DFT results

PBEsol on HSE06 geometries predicts that interstitial oxygen in sapphire (aluminium oxide) (charge +1, spin 1/2, about C1 symmetry, nucleus: Al with 6 O at 1.81 to 1.98 Å, 2.44 Å from the atom with the most spin) (remark: the isotropic part lacks core polarization) has an isotropic hyperfine parameter a for ²⁷Al of 6.58 MHz and a ²⁷Al anisotropic hyperfine constant b (A∥ = a + 2b) of 1.55 MHz.